Computed values

Crystal, Symmetry, Case, Functional, Remark, Result
O4Se4TiY4, "C2/m, no. 12", n-type conduction, HSE06 with spin–orbit coupling, -, "Seebeck coefficient (1e+18 cm⁻³ doping, 600 K) -628 μV/K; Seebeck coefficient (1e+19 cm⁻³ doping, 600 K) -429 μV/K; Seebeck coefficient (1e+20 cm⁻³ doping, 600 K) -231 μV/K; Seebeck coefficient (1e+21 cm⁻³ doping, 600 K) -27 μV/K"
AuTe2Y, "Cm, no. 8", -, r2SCAN+rVV10, without LO-TO splitting, maximum zone-center phonon frequency (no LO-TO splitting) 187 cm⁻¹
O4SnZr, "I-4m2, no. 119", n-type conduction, HSE06 with spin–orbit coupling, -, (S²σ/τ)_max at room temperature 2.9 ×10¹⁰ W/(m K² s); (S²σ/τ)_max at T = 600 K 7.9 ×10¹⁰ W/(m K² s); (S²σ/τ)_max at T = 900 K 14 ×10¹⁰ W/(m K² s)
Bi2GdIO4, "P4/mmm, no. 123", -, DFT (r2SCAN), -, distance between the nearest bismuth and oxygen atoms 2.24 Å; distance between the nearest gadolinium and oxygen atoms 2.42 Å; distance between the nearest bismuth and iodine atoms 3.65 Å